[MS2] NaAgSc2TeSe3 (Pmmm) (remark: doubtful: it includes the strain energy of another functional's geometry): ΔE_mix vs. P4/mmm NaAgSc₂Te₄ and P4/mmm NaAgSc₂Se₄ = 24.28 meV atom⁻¹